Calculated properties

Compound  Symmetry  Case  Functional  Result
Sb₃O₃(BO₃)  P1̄, #2  -  hybrid DFT (HSE06)  volume per atom 21.0 Å3/atom
Lu₂AlSbSiB₂O₁₂  R3, #146  temperature: 300  Boltzmann equation in PET-MAD, on a structure that the potential relaxed and DFT didn't  off-diagonal fraction κ_OD/κ_L at room temperature (phonon Boltzmann transport, MLFF) 4.05 %; proportion of heat-carrying phonon scattering due to 4-phonon interactions at room temperature (Peierls-Boltzmann equation, machine-learning force field) 2.3 %; MFP below which phonons contribute 50% of κ_lat at room temperature (ML potential, BTE) 61.4 nm; a-axis lattice thermal conductivity at room temperature (BTE, machine-learned potential) 7.78 W/mK; b-axis lattice thermal conductivity at room temperature (machine-learned interatomic potential, phonon BTE) 7.78 W/mK; lattice thermal conductivity along [001] at room temperature obtained by solving the BTE with MLIP force constants 6.55 W/mK
MgAg3  P63/mmc  spin-orbit: if heavy  DFT (r2SCAN)  r2SCAN resistivity of a square wire of width 8 nm at room temperature, including any spin-orbit correction 13.9 μΩ cm
YInSe₃  R3m, #160  -  ensemble Monte Carlo (on r2SCAN's valleys corrected by HSE06)  (v_peak − v_d(2E_peak))/v_peak for electrons 27 %; electron peak velocity v_peak 1.23 10⁷ cm/s; electric field to reach 90% of the maximum electron drift velocity 39 kV/cm; longitudinal electron mobility (∥ E, Monte Carlo) 350 cm²/Vs; threshold field E_th for peak electron velocity 54 kV/cm; average electron energy at 100 kV/cm 0.545 eV